formula  symmetry  system  theory  remark  result
Ra2BaTiO5  P4/mmm  -  r²SCAN  -  net magnetization 0.00 μB per atom
⅓ Cl + ⅓ F + ⅓ N on Ge(111) at −2% strain  -  -  GGA-PBEsol  counted from the hydrogen-terminated face  induced surface stress Δσs 4.15 N/m
KSbO2  C2/c  -  r²SCAN  -  volumetric mass density 4.25 g/cm^3; energy relative to competing phases -37 meV per atom; E_coh per atom 3.92 eV atom⁻¹
Na2ZrI6  R-3  -  r2SCAN+rVV10  -  formation energy from the elements -1.25 eV atom⁻¹
ZrP2  Pnma  (101) surface  r2SCAN+rVV10  -  specific surface energy 1.53 J/m²
YZrSb  I4/mmm  -  r2SCAN+rVV10  -  net magnetization 0.11 μB per atom
YbPt2Si2  I4/mmm  (100) surface  r²SCAN  -  specific surface energy 1.23 J/m²
MgSb2F12  R-3  -  r2SCAN+rVV10  -  net magnetization 0.00 μB per atom
ZrVAs  I4/mmm  (001) surface  PET-MAD (on structures that it relaxed, not DFT)  -  MLIP activation barrier Ea for H2 dissociation from the gas phase at MLIP-optimized geometries 0.71 eV; dissociation barrier of adsorbed H2 (MLIP, on MLIP-relaxed structures) 0.81 eV
TiN: the TiN(001) surface with 1 C, 1 O and 2 H added, and 1 Ti removed, structure e1f9be  -  -  r²SCAN  -  total energy change from the initial state -1.39 eV
Al2O3: the α-Al2O3(0001) surface with 2 F, 2 O and 2 H added, structure 7d326b  -  -  r²SCAN  -  total energy change from the initial state -1.33 eV
Cl–Si–O–Si–OH dimers at −1% strain  -  -  r2SCAN ΔSCF with a full core hole  -  O 1s binding energy shift -0.67 eV; shift in 2p binding energy of the Si atom on the left 1.76 eV
elpasolite Cs2NaErCl6  -  -  r2SCAN+rVV10  -  average volume per atom 29.6 Å³/atom
ZrPSe  P4/nmm  -  r2SCAN+rVV10  -  formation energy from the elements -1.33 eV atom⁻¹
Ca2PdF6  Cmce  -  r2SCAN+rVV10  -  volumetric mass density 4.18 g/cm^3; energy relative to competing phases 13 meV per atom; E_coh per atom 4.90 eV atom⁻¹
Na2PdCl6  R-3  -  HSE06+D3  -  calculated min. direct gap 2.92 eV; volumetric mass density 3.01 g/cm^3; energy relative to competing phases 12 meV per atom
PbCdBr3  R-3  (01-12) surface  r2SCAN+rVV10  -  valence band maximum below the vacuum level 5.65 eV
Sr2MnFeO6  Fm-3m  neutral v_O defect, at the O-rich extreme  r2SCAN+U  -  energy of formation 0.34 eV
LaPd2Al3  P6/mmm  -  r²SCAN  -  net magnetization 0.00 μB per atom
LuRu3B2  P6/mmm  -  r²SCAN  -  formation energy from the elements -0.51 eV atom⁻¹
SrZnCl4  I41/a  -  r2SCAN+rVV10  -  average volume per atom 24.9 Å³/atom
LaGdCu4  P6/mmm  -  r²SCAN  -  formation energy from the elements -0.20 eV atom⁻¹
LaNi2Sn2  P4/nmm  -  r2SCAN+rVV10  -  net magnetization 0.00 μB per atom
PbBr3  P21/c  -  r2SCAN+rVV10  -  volumetric mass density 5.78 g/cm^3; energy relative to competing phases 49 meV per atom; E_coh per atom 2.63 eV atom⁻¹